Computed values

compound, space group, case, theory, remark, result
"hydroxylated α-Al2O3(0001), with 15.3 bridging OH per nm²", -, "Br atom (bonded to 3 F, and to O of the surface) of intact adsorbed BrF3, coverage 0.73 per nm²", PBEsol ΔSCF on r2SCAN+rVV10 geometries, "its lab check passed, but had no case like this; less sure, as electrons probably drifted into a level that the hole pulls down", binding energy Eb of the bromine 3d5/2 level with respect to the vacuum level of the surface without adsorbates (calibrated to one measured line) 77.78 eV
AlAs, F-43m, "in tension along [110], other stresses relaxed", r2SCAN, -, tensile Cauchy stress σ at a strain of 1% 1.18 GPa; tensile Cauchy stress σ at a strain of 2.5% 2.79 GPa; tensile Cauchy stress σ at a strain of 5% 5.32 GPa; tensile Cauchy stress σ at a strain of 7.5% 7.48 GPa; tensile Cauchy stress σ at a strain of 10% 9.42 GPa; tensile Cauchy stress σ at a strain of 12.5% 11.0 GPa
"amorphous multicomponent oxide with In, Ga and Zn cations in a mole ratio of 3:1:1", -, "O atom (bonded to 2 In, 1 Ga and 1 Zn; 2.92 Å from the defect) at interstitial H (charge -1; as H on metal; nearest metals In at 1.7 Å, In at 2.1 Å, In at 3.1 Å, In at 3.5 Å and Ga at 4.0 Å)", r2SCAN, "not checked against measurements; a learned potential made the glass; usually not the lowest form at this charge; includes a lasting rearrangement of the glass; without the cell's charged background, about 0.2 eV higher per unit of positive charge; with the core hole its sign may differ", "ΔEB(O 1s, initial state) with respect to the pristine-film O average 0.03 eV; O 1s BE shift (initial state only, same atom, defective minus pristine) 0.00 eV"
amorphous In-Ga-Zn oxide (In:Ga:Zn = 10:1:1), -, "O atom (neighbours Zn at 1.88 Å (which has 3 O), In at 2.10 Å (5 O), In at 2.17 Å (6 O); 2.61 Å from the defect) at interstitial H (charge -1; as H on metal; nearest metals In at 1.8 Å, In at 2.0 Å, Ga at 3.2 Å, In at 3.3 Å and Zn at 3.5 Å)", r2SCAN, "not checked against measurements; a learned potential made the glass; usually not the lowest form at this charge; without the cell's charged background, about 0.2 eV higher per unit of positive charge; with the core hole its sign may differ", "ΔEB(O 1s, initial state) with respect to the pristine-film O average -0.56 eV; O 1s BE shift (initial state only, same atom, defective minus pristine) -0.83 eV"
"electron-induced cleavage of a free HOCH2CH2OH molecule into neutral CH2CH2OH, the OH⁺ fragment ion and 2 outgoing electrons", -, parent molecule: ethylene glycol, B2GP-PLYP-D3(BJ)//ωB97X-D3(BJ), this method's mean absolute error is over its lab check's limit, thermodynamic energy threshold E_thr at 0 K 16.89 eV
the gas-phase reaction Al(N(CH3)2)2Br → AlH(N(CH3)2)Br + CH3NCH2, -, -, optB88-vdW//PBE0-D3(BJ), the same calculation in ωB97M-V missed its lab check on main-group barriers, enthalpy barrier at 298 K for one step 152.8 kJ/mol
a-InGaZnO4 (cooling rate 270 K/ps), -, "O atom (bonded to 1 Ga and 2 Zn; 3.32 Å from the defect) at interstitial H (charge -1; as H on metal; nearest metals Zn at 1.6 Å, Zn at 1.8 Å, In at 2.7 Å, Zn at 3.2 Å and Zn at 3.6 Å)", LAK on r2SCAN geometries, such values missed their lab check; a learned potential made the glass; the structure isn't a minimum in HSE06; usually not the lowest form at this charge, ¹⁷O quadrupole coupling constant (C_Q) 4.71 MHz
the reaction Ru(CH2CHCH2)2* + H* → Ru(CH2CHCH2)* + CH3CHCH2* on Ru(0001), -, -, rev-vdW-DF2, "the barrier may be far too high, as the path may not begin at the reactant's lowest pose", transition-state Ru–C bond length for the bond being broken 2.37 angstrom; C-H bond length in the transition state (forming bond) 1.48 angstrom; TS imaginary mode frequency with a frozen slab (absolute value) 930 1/cm; total net Bader charge of the adsorbed species in the TS geometry -0.24 e; ΔZPE‡ (forward) 0.06 eV
RbCu4Se3, P4/mmm, r2SCAN structure, PBEsol, -, "a-axis ρ₀λ figure of merit in the constant-mean-free-path approximation 24.1 ×10⁻¹⁶ Ω m²; (ρ₀λ)_c, constant mean free path 150 ×10⁻¹⁶ Ω m²; ρλ (constant λ, from direction-averaged σ) 33.4 ×10⁻¹⁶ Ω m²"
pair of neutral C and In atoms in vacuum, -, "lowest electronic state found, head-on collision, by centre-of-mass energy", scalar-relativistic PBE0, not checked against measurements, turning-point distance for a collision energy of 1000 eV 0.4215 angstrom; turning-point distance for a collision energy of 3000 eV 0.2694 angstrom
"aqueous conversion of [Cu(C2H4NO2)2]⁻ (distorted T-shaped, singlet, ligand bound by 2 amine N and 1 carboxyl O) to [Cu(C2H4NO2)2]⁻ (seesaw, singlet, ligand bound by 2 amine N and 2 carboxyl O)", -, "ligand, in any protonation state: glycinate", r2SCAN-D4/SMD//B3LYP-D4 with no outer waters, not checked against measurements, change in standard Gibbs free energy at 25 °C -2.6 kJ/mol
"amorphous multicomponent oxide with In, Ga and Zn cations in a mole ratio of 1:3:6", -, "O atom (neighbours Ga at 1.87 Å (which has 4 O), Zn at 2.07 Å (4 O), Zn at 2.07 Å (4 O), In at 2.24 Å (5 O)), defect-free, quenched sample 3", r2SCAN, not checked against measurements; a learned potential made the glass, "ΔEB(O 1s, initial state) with respect to the pristine-film O average 0.29 eV"
"amorphous multicomponent oxide with In, Ga and Zn cations in a mole ratio of 1:3:2", -, "Ga atom (bonded to 4 O; 3.44 Å from the defect) at an O vacancy holding one H (charge -1; as H on metal; the missing O was bonded to 1 In, 1 Ga and 1 Zn; nearest metals Zn at 1.8 Å, In at 2.3 Å, Ga at 2.8 Å, Zn at 3.2 Å and Ga at 3.5 Å)", HSE06 on r2SCAN geometries, "such values missed their lab check; a learned potential made the glass; metals trap two of the electrons, and in HSE06 such forms are almost never as stable as charge +1; includes a lasting rearrangement of the glass; the sign means little, as η is near 1", gallium-71 quadrupolar coupling C_Q 6.3 MHz
gas-phase reaction [YH3]2 → 2 YH3, -, -, ωB97M(2)//PBE0-D3(BJ), not checked against measurements, ΔH_diss(298 K) 282.4 kJ/mol
SiH2I2 on clean InP(110), -, "coverage 0.68 per nm², reacted: split into SiH2I (on In and P) and I (on In), 1 I-Si bond opened", HSE06-D3//r2SCAN+rVV10, the same calculation in r2SCAN+rVV10 missed its lab check; other products may be lower, reactive adsorption energy from the gas (negative if exothermic) -2.44 eV
clean tungsten (110) surface, -, "reaction HfCp2Me2 → Hf(C5H5)2Me* + Me* (HfCp2Me2 = bis(cyclopentadienyl)dimethylhafnium) at a full inhibitor layer of (dimethylamino)trimethylsilane (bound by SiMe3(NMe2) → SiC5H14N* + ½ H2; 2.0 per nm²), 1.48 nm² cell, gas at 10 Pa", transition-state theory on rev-vdW-DF2//r2SCAN+rVV10, "not checked against measurements; a product has no bond to the surface, and might desorb; the inhibitors move aside, over an unknown barrier; with estimated vibrations", log10 of the rate constant of the reverse reaction in s⁻¹ at 250 °C 0.9
α-cristobalite SiO2(101) with 4.9 single silanols per nm², -, "reaction O-Ru(EtCp)* + H2O → O-Ru(OH)* + EtCpH (co-reactant's ligand exchange; following O-H* + Ru(EtCp)(dmpd) → O-Ru(EtCp)* + Hdmpd; the grafted Ru is bonded to one O and one OH of the surface; dmpd = 2,4-dimethylpentadienyl), 1.63 nm² cell", transition-state theory on ωB97M-V//r2SCAN+rVV10, r2SCAN+rVV10 missed its lab check on barriers; a lower path may exist; a spin crossing wasn't calculated; the products lie above the transition state, "base-10 logarithm of the rate constant (s⁻¹) at 300 °C, with the adsorbed state as the initial state -0.1; base-10 logarithm of the rate constant (s⁻¹) at 400 °C, with the adsorbed state as the initial state 1.7"
HfZrO4, P2_1, "Au(Zr), an ordered alloy", r2SCAN, -, "minimum Au–O interatomic distance in charge state -3 2.07 angstrom; Au off-site displacement, q = -3 1.06 angstrom"
"Al-substituted 3C-SiC (F-43m, 0.926% of the C sublattice, dopant concentration 4.5×10²⁰ cm⁻³)", -, "periodic array of neutral dopants, at the undoped r2SCAN lattice, no spin-orbit coupling", r2SCAN, not checked against measurements, "calculated minority-spin in-gap impurity band centroid above the valence band edge 1.22 eV; calculated bottom of the in-gap minority-spin impurity band, measured from the valence band maximum 1.17 eV; calculated top of the spin-down (minority) in-gap impurity band, referenced to the valence band top 1.28 eV; electron filling of the in-gap impurity band (minority spin) 67 %; fraction of the minority-spin in-gap impurity band localized on Al 20 %; contribution from the neighbours of Al to the impurity band in the band gap (minority spin) 30 %"
interstitial O near the interface of SiO2 on Si3N4, -, "5.5 Å into the amorphous SiO2 from interface 1, bonded to 2 Si at charge 0, bonded to 2 Si at charge -2, Fermi level at the VBM of amorphous Si3N4, against O2 molecules", HISS, one site in one model; the defect moves or rebonds away from this site; not checked against measurements, defect formation energy in charge state 0 1.03 eV
clean Ni(100) surface after uptake of 8.3 S atoms/nm², -, 0.96 nm² cell, r2SCAN+rVV10, from a provisional projection, "average ICOHP of the S-Ni bonds for added S coordinated to 4 Ni -2.44 eV; ⟨ICOBI⟩(S–Ni), added S, CN_Ni = 4 0.37"
gas-phase reaction SiCl3OC(CH3)(CHC(CH3)(O)) → CH3C(O)CHCCH2 + SiCl3OH, -, -, optB88-vdW//PBE0-D3(BJ), not checked against measurements, ΔrH(298 K) 127.3 kJ/mol
gas-phase dissociation SiH2(NEt2)2 → SiH2(NEt2) + NEt2, -, -, PBE0-D3(BJ)//ωB97X-D3(BJ), not checked against measurements, BDE at 0 K 3.72 eV
aqueous cleavage of the Hf-N bond of Hf(NH2)3-NHHf(NH2)3 (a cluster model of a nitrogen-rich nitride of Hf) by HCl, -, "3 further explicit waters, etchant at 1 mol/L, its parts already together, a path on which the metal first binds the new group", r2SCAN-D4/SMD//B3LYP-D4, "this method missed its lab check; no saddle was found, so a constrained structure stands in for it; includes the metal's uptake of water; the metal may hold too few waters; forms with a further bridge, which can be much lower, were left out", "Gibbs energy at 25 °C of the second transition state, where the hafnium–nitrogen bond breaks, referenced to infinitely separated reactants -396.1 kJ/mol"